First-principles data

Formula, Space group, System, Theory, Remark, Result
HgZn3STe3, Amm2, "point defect Zn_Hg[0], 32-atom supercell, elemental reference states", PET-MAD-S 1.6+D3(BJ) (machine-learned potential), -, formation enthalpy -0.92 eV
BaPt4In6(001), I-42m, film 5.0 angstroms in thickness, HSE, doubtful: it includes the strain energy of another functional's geometry, specific surface energy 1.01 J/m^2
Ba2PdCu3Sb4, C222, "point defect Ge_Sb (site 2 of 3), 1 in every 12 substituted", GGA-PBEsol, -, density of states within about 0.4 eV of the Fermi energy 0.379 states/eV per atom
Rh3CoGa4, P4/mmm, "point defect V_Rh[0] (14-fold site), 32-site supercell", GGA-PBEsol, -, density of states within about 0.4 eV of the Fermi energy 0.426 states/eV per atom; spin polarization ratio near the Fermi energy 2.10 %; largest local magnetic moment (spin contribution) 0.489 μB